reaction Ru(dmpd)2* → Ru(CH3C(CH)CHC(CH2)CH3)(dmpd)* + H* on Ru(10-15) precovered with 5.9 NH per nm², 1.69 nm² cell, dmpd: 2,4-dimethylpentadienyl by RPBE//rev-vdW-DF2 (remark: the layer rearranges into a higher form than its reference, and a lower one may exist; the search may have missed a lower arrangement of the layer) => apparent activation energy relative to the gas-phase reactant 2.16 eV